DFT results

Within r2SCAN, LaSi2 [#191] is found to have a V/N of 22 Å³/atom.
Tl2AgSbS4 [#15] was studied in r²SCAN+rVV10, where its V/N equals 27 Å³/atom.